Calculated properties

According to PBEsol+DMFT at 600 K with a fixed double counting, the yttrium cobalt palladium antimonide Y₄CoPd₃Sb₄ (P4̄3m) (double counting: fixed, bands: pbesol, kelvin: 600) has a magnetic-ion share of the DMFT DOS at the gap edge where that share is smaller (0 if gapless or if a wide band sets the gap) of 0.00 %.
According to r²SCAN+U, the nickel manganese titanium oxide NiMnTi₂O₆ (R3) has a maximum atomic magnetic moment μ_max of 4.13 μ_B, a spontaneous magnetization of 0.33 T and an E(lowest non-FM order) − E(FM) of -24 meV per magnetic atom.
According to r2SCAN meta-GGA, CuNi3Fe5Cr3O16 (Cm) has a maximum atomic magnetic moment μ_max of 3.75 μ_B, a spontaneous magnetization of 0.04 T and an E(lowest non-FM order) − E(FM) of -197 meV per magnetic atom.
At the r2SCAN meta-GGA level, InSi6 (P-3m1) shows a crystal density of 3.28 g/cm³, an energy relative to the most stable decomposition products of 153 meV atom⁻¹, a cohesive energy of 4.19 eV/atom and a density of states at the Fermi level of 0.24 per eV per atom.